DFT results

Compound; Symmetry; Theory; Elastic stiffness constant C44 [GPa]; Poisson's ratio (Hill)
Ba2SbI; P3m1; PET-OMat-S (machine-learned potential); 0.87; 0.401